Calculated properties

## NbNi2Zn3 in P4/mmm, Mn substituting for Ni, 1 in 8
r2SCAN results
electronic DOS in a window of about ±0.4 eV centered on the Fermi energy: 0.524 states/eV per atom
spin polarisation of the electronic states near the Fermi level: -6.43 %
maximum site-projected spin moment: 3.822 μ_B

## HfZr3CN3 in Pm-3m
HSE06 results
electronic DOS in a window of about ±0.4 eV centered on the Fermi energy: 0.260 states/eV per atom

## La4SbN2 in Cmcm
r2SCAN results
electronic DOS in a window of about ±0.4 eV centered on the Fermi energy: 0.586 states/eV per atom
Voigt–Reuss–Hill shear modulus: 35.45 GPa
E_VRH: 91.92 GPa
isotropic Poisson ratio (VRH): 0.296

## intermetallic AgCu8In3 in Cm, neutral missing In atom (V_In) (next to 3 Ag, 12 Cu and 1 In), 36-atom cell
MS0 results
electronic DOS in a window of about ±0.4 eV centered on the Fermi energy: 0.355 states/eV per atom

## SrAuAs (strontium gold arsenide) in P-6m2, neutral interstitial As (As_i), 36-atom cell
HSE06 results
electronic DOS in a window of about ±0.4 eV centered on the Fermi energy: 0.119 states/eV per atom

## CaY2Te3 in P-3m1
HISS results
electronic DOS in a window of about ±0.4 eV centered on the Fermi energy: 0.330 states/eV per atom

## HfTe (hafnium telluride) in P4/nmm, Mo-for-Hf substitution (Mo_Hf), 1 in 16
HSE06+D3(BJ) results
remark: doubtful: it relaxed to a cell whose proportions differ from the given one's by over 8%
electronic DOS in a window of about ±0.4 eV centered on the Fermi energy: 0.424 states/eV per atom

## intermetallic Ti6Ta2Mo in P-3
LDA results
electronic DOS in a window of about ±0.4 eV centered on the Fermi energy: 1.200 states/eV per atom

## intermetallic SrPd2Zn in C2/m, neutral antisite Zn on the Pd sublattice (Zn_Pd), 36-atom cell
PBEsol results
electronic DOS in a window of about ±0.4 eV centered on the Fermi energy: 0.348 states/eV per atom

## intermetallic ScPt2Sn in P63/mmc, Ga-for-Sn substitution (Ga_Sn), 1 in 8
optB88-vdW results
electronic DOS in a window of about ±0.4 eV centered on the Fermi energy: 0.459 states/eV per atom

## Ir3Ni in Pmmm
TM results
electronic DOS in a window of about ±0.4 eV centered on the Fermi energy: 1.156 states/eV per atom

## intermetallic YCu3Ga2 in Cmmm, Zn-for-Cu substitution (Zn_Cu) (8-fold site), 1 in 18
OFR2 results
electronic DOS in a window of about ±0.4 eV centered on the Fermi energy: 0.352 states/eV per atom

## ScHf3N2 (scandium hafnium nitride) in P-3m1, neutral antisite Sc on the Hf sublattice (Sc_Hf), 36-atom cell
HSE06 results
electronic DOS in a window of about ±0.4 eV centered on the Fermi energy: 0.516 states/eV per atom

## TiV3In2C2 in P3m1, Zr substituting for Ti, 1 in 4
r2SCAN results
electronic DOS in a window of about ±0.4 eV centered on the Fermi energy: 0.593 states/eV per atom

## ZrMoS2Te2 in P3m1
LDA results
electronic DOS in a window of about ±0.4 eV centered on the Fermi energy: 0.455 states/eV per atom

## A15 V3Pd, Hf-for-Pd substitution (Hf_Pd), 1 in 8
BEEF-vdW results
electronic DOS in a window of about ±0.4 eV centered on the Fermi energy: 1.309 states/eV per atom